| Crystal | Functional | Remark | Result |
|---|---|---|---|
| oxo-transfer reaction Ir(CH2CHCH2)(CO)3 + N2O → IrO(CH2CHCH2)(CO)3 + N2 in the gas phase | ωB97M-V//ωB97X-D3(BJ) | this method missed its lab check on activation energies; a far lower saddle may exist | singlet TS enthalpy at 298 K with respect to the isolated reactants (step 2 of 2) -8.4 kJ/mol |
| IrF6 + Ga(CH3)3 → Ir(CH3)F5 + Ga(CH3)2F (gas-phase ligand exchange) | PW6B95-D3(BJ)//ωB97X-D3(BJ) | not checked against measurements; DFT didn't confirm the whole path; strong spin-orbit coupling is left out | transition-state enthalpy at 298 K relative to the separated reactants, quartet path, step 2 of 2 -111.4 kJ/mol |